Simulation summary

[the study of adsorption in HSE06+D4 (starting from r2SCAN's structures)] TiTa3Nb6 in P2_1/m, (31-1) slab: adsorption energy of H by HSE06+D4 = -1.25 eV, adsorption energy of CH3 by HSE06+D4 = -0.55 eV, adsorption energy of H less that of CH3 by HSE06+D4 = -0.71 eV
[the study of adsorption in HSE06+D4 (starting from r2SCAN's structures)] monoclinic RbTaO3 in C2/m, (001) slab (remark: at this coverage): adsorption energy of H by HSE06+D4 = 1.13 eV
[the study of adsorption in HSE06+D4 (starting from r2SCAN's structures)] TiNb6Mo3 in P21/m, (10-2) surface: adsorption energy of H by HSE06+D4 = -1.19 eV
[the study of adsorption in HSE06+D4 (starting from r2SCAN's structures)] CdAlSbTe in R3m, (11-20) slab: adsorption energy of H by HSE06+D4 = 0.35 eV
[the study of adsorption in HSE06+D4 (starting from r2SCAN's structures)] Tl3BiTe in P2_1/m, (101) slab (remark: at this coverage): adsorption energy of H by HSE06+D4 = 0.63 eV
[the study of adsorption in HSE06+D4 (starting from r2SCAN+rVV10's structures)] Ag4HgGe2S7 in Cc, (010) slab: adsorption energy of H by HSE06+D4 = -0.64 eV
[the study of adsorption in HSE06+D4 (starting from r2SCAN's structures)] HfTi2N in Cmmm, (100) slab: adsorption energy of H by HSE06+D4 = -1.37 eV, adsorption energy of N by HSE06+D4 = -3.09 eV, adsorption energy of H less that of N by HSE06+D4 = 1.72 eV
[the study of adsorption in HSE06+D4 (starting from r2SCAN's structures)] NaOCN in R3m, (11-20) slab: adsorption energy of H by HSE06+D4 = 1.21 eV
[the study of adsorption in HSE06+D4 (starting from r2SCAN's structures)] TaIrSi in Pnma, (210) slab: adsorption energy of H by HSE06+D4 = -0.87 eV
[the study of adsorption in HSE06+D4 (starting from r2SCAN's structures)] HfCuGeAs in P4/nmm, (112) slab: adsorption energy of H by HSE06+D4 = -0.75 eV
[the study of adsorption in HSE06+D4 (starting from r2SCAN's structures)] Sn3WO6 in C2/c, (100) surface, slab: large: adsorption energy of H by HSE06+D4 = 0.30 eV
[the study of adsorption in HSE06+D4 (starting from r2SCAN's structures)] Ta2Cu in I4/mcm, (211) slab: adsorption energy of H by HSE06+D4 = -1.12 eV